GaScBN3 in Amm2 was studied in DFT-LDA (remark: doubtful: it includes the strain energy of another functional's geometry), where its formation energy equals -0.82 eV per atom.

SbNbO4 in P-1 was studied in DFT (PBEsol) (remark: doubtful: it relaxed to a cell whose proportions differ from the given one's by over 8%), where its formation energy equals -2.14 eV per atom.

Within DFT (PBE), LaZn2GaAs in P4/nmm is found to have a formation energy of -0.51 eV per atom.

Ti2NbCN2 in Amm2 was studied in DFT (PBEsol), where its formation energy equals -1.46 eV per atom.

Within DFT (PBE), AuPd2FeGe2 in Pnma is found to have a formation energy of -0.19 eV per atom.

Within DFT (PBEsol), wurtzite SiGe in P63mc is found to have a formation energy of 0.04 eV per atom.

TaMo3S7Te in Cm was studied in r²SCAN+rVV10 (remark: doubtful: it includes the strain energy of another functional's geometry), where its formation energy equals -1.00 eV per atom.

Within PBE+D3(BJ), Hf2ZrNbS8 in P-3m1 is found to have a formation energy of -1.52 eV per atom.

Within PET-OMat-S (machine-learned potential), TiS in P63/mmc is found to have a formation energy of -1.45 eV per atom. When it is measured, the formation enthalpy is -271.96 kJ/mol (NiAs type, 298 K).

Within DFT (PBEsol), GeAl2O4 in Fd-3m is found to have a formation energy of -2.37 eV per atom.

KMgYH6 in P3m1 was studied in rSCAN (remark: doubtful: it includes the strain energy of another functional's geometry), where its formation energy equals -0.35 eV per atom.

TaWC in P3m1 was studied in DFT (r2SCAN) (remark: doubtful: it includes the strain energy of another functional's geometry), where its formation energy equals -0.38 eV per atom.

Within PET-MAD-S 1.6 (machine-learned potential), Zr3Si3N8 in R3 is found to have a formation energy of -1.32 eV per atom.

orthorhombic CrVO4 in Cmcm was studied in PBE+U, where its formation energy equals -2.35 eV per atom.

LaFe12Si6 in R-3m was studied in DFT (PBE), where its formation energy equals -0.25 eV per atom.

Within DFT (r2SCAN), HfNiSi4 in R-3m (remark: doubtful: it includes the strain energy of another functional's geometry) is found to have a formation energy of -0.34 eV per atom.